Calculated properties

With transition-state theory on rev-vdW-DF2//r2SCAN+rVV10, we obtain for (diisopropylamino)silane adsorbed on a full inhibitor layer of aniline (bound by aniline → C6H6N* + ½ H2; 2.0 per nm²) on clean W(110) surface (1.48 nm² cell) (remark: not checked against measurements; with estimated vibrations) a Arrhenius activation energy of molecular desorption (250 °C) of 3.20 eV, a log10 of the rate constant of molecular desorption in s⁻¹ (150 °C) of -19.4, a log10 of the rate constant of molecular desorption in s⁻¹ (250 °C) of -12.1 and a log10 of the rate constant of molecular desorption in s⁻¹ (350 °C) of -7.2.